DFT results

When In3YTe4 (No. 166) is calculated with DFT (LDA), the density of states within about 0.4 eV of the Fermi energy is 0.331 states/eV per atom.

When a neutral Ca-on-Al antisite defect in Al4Mg8Ca (No. 12) (26-atom cell, from the pure elements) is calculated with DFT-HSE06 (remark: doubtful: it includes the strain energy of another functional's geometry), the formation energy E_f is 1.13 eV.

When Cl substituting for O in Sr3AlO (Pm-3m) (1 in 8) is calculated with DFT-HSE06 (remark: doubtful: it includes the strain energy of another functional's geometry), the substitution energy E_sub is 2.27 eV.

We ran PET-OMat-S (machine-learned potential) on Ga4NiRh2La (No. 166) and found that its formation energy is -0.62 eV atom⁻¹.

When CdNaAs (No. 216) is calculated with DFT-PBEsol, the speed of sound (longitudinal, polycrystalline) is 3.938 km/s, the S-wave velocity of the polycrystalline material is 2.248 km/s and the θD^el is 261.5 K.

We ran DFT-HSE06 on a neutral S interstitial in CaSb2S4 (No. 1) (28-atom cell, from the pure elements) (remark: doubtful: it includes the strain energy of another functional's geometry) and found that its formation energy E_f is 0.72 eV.

We ran DFT-r2SCAN on the (110) ZnCuScMg surface (No. 216) (4.5 Å film) and found that its density of states within about 0.2 eV of the Fermi energy is 0.582 states/eV per atom.

We ran vdW-DF2 on Zr replacing Cu in Al3Cu2 (No. 164) (1 in 18) (remark: doubtful: it includes the strain energy of another functional's geometry) and found that its substitution energy E_sub is 0.69 eV.

We ran DFT-r2SCAN on vanadium replacing Cu in chalcopyrite AlCuS2 (1 in 10) and found that its net magnetic moment of the simulation cell (spin only) is 4 Bohr magnetons and its maximum spin magnetic moment on a single atom is 2.779 Bohr magnetons.

When the (001) ordered Cs0.5Li0.5I surface (No. 129) (10.5 Å film) is calculated with HISS, the calculated Eg is 4.84 eV.

When YNiZnSi2 (I-4m2) is calculated with DFT-r2SCAN, the density of states within about 0.2 eV of the Fermi energy is 0.216 states/eV per atom.

We ran DFT-HSE06 on Sc6SiSe3S2 (No. 12) and found that its density of states within about 0.4 eV of the Fermi energy is 0.353 states/eV per atom.